We ran PW6B95-D3(BJ)//ωB97X-D3(BJ) on the post-reaction complex of the abstraction TaBr₅ + CH₃ → TaBr₄ + CH₃Br in the gas phase (doublet spin state) (remark: not checked against measurements; strong spin-orbit coupling is left out) and found that its H(298 K) − ΣH(free reactants, 298 K) is -54.6 kJ/mol.